Simulation summary

formula	case	functional	remark	result
amorphous Zr$_2$Al$_2$O$_7$ network	reaction Al-O + H2O → Al-OH + H-O of one molecule with one Al-O bond, at one 2.08 Å bond picked as typical, with the attacked Al bonded to 5 O, and the leaving O to 2 Al and 2 Zr at angles of 91°, 94° and 109° to the bond, in the product	r2SCAN+rVV10	a learned potential made the glass; other bonds change too	distance of the departing oxygen atom from the attacked aluminum atom 3.06 Å; Al···O separation of the attacked centre and the guest molecule's O 1.91 Å; r(O_mol···H_transferred) 3.77 Å; distance between the leaving O and the transferred H 0.98 Å
amorphous Al$_2$O$_3$ network	reaction Al-O + NH3 → Al-NH2 + H-O of one molecule with one Al-O bond, encounter complex before reaction at one 1.83 Å bond selected for a low-lying TS, attacked Al centre with 5 O ligands, departing O linked to 3 Al at 118° and 148° to that bond	r2SCAN+rVV10	a learned potential made the glass; other bonds change too	distance of the departing oxygen atom from the attacked aluminum atom 3.07 Å; Al···N separation of the attacked centre and the guest molecule's N 1.93 Å; r(N_mol···H_transferred) 1.02 Å; distance between the leaving O and the transferred H 2.13 Å